DFT results

According to optB88-vdW, VNbO4 (100) (Imm2) (8.0 Å film) has a largest local magnetic moment (spin contribution) of 1.747 Bohr magnetons.

In experiments on NiO (R-3m), the ordered moment is 1.8 μB (NaCl type, rhombohedrally distorted, for Ni). According to WC, NiO (R-3m) has a largest local magnetic moment (spin contribution) of 1.326 Bohr magnetons.

At the r2SCAN level, neutral V_{O} (site 2 of 2) in Sr2CrO4Cl (Pbcm) (32-atom cell) (remark: doubtful) shows a largest local magnetic moment (spin contribution) of 1.869 Bohr magnetons.

At the PBEsol level, neutral V_{Ge} in GeTiO4 (F-43m) (24-atom cell) (remark: doubtful) shows a largest local magnetic moment (spin contribution) of 0.713 Bohr magnetons.

According to PBE, EuY2Se4 (I-42d) has a largest local magnetic moment (spin contribution) of 6.750 Bohr magnetons.

According to PBE+D3(BJ), Cd substituting for Au in AuBr (P42/ncm) (1 in 16) has a largest local magnetic moment (spin contribution) of 0.187 Bohr magnetons.

At the WC level, Cd2Mn3O8 (P6_3mc) shows a largest local magnetic moment (spin contribution) of 2.736 Bohr magnetons.

According to PBE+D3(BJ), a sheet of NiBr2 (R-3m) (1 layer) has a largest local magnetic moment (spin contribution) of 1.371 Bohr magnetons.

According to HSE06, H2CoO2 (P-3m1) has a largest local magnetic moment (spin contribution) of 2.744 Bohr magnetons.

According to LDA, a sheet of VF4 (P21/c) (2 layers) has a largest local magnetic moment (spin contribution) of 1.068 Bohr magnetons.

According to r2SCAN, a (100) surface slab of Li2VAlO4 (about 10 Å thick (on the ordered crystal's own axes), with Co for the outermost V) has a largest local magnetic moment (spin contribution) of 2.381 Bohr magnetons.

Measurements on CoSO4 (Cmcm) find an ordered moment of 3.3 μB (CrVO4 type, for Co). According to PBE, alpha-CoSO4 has a largest local magnetic moment (spin contribution) of 2.488 Bohr magnetons.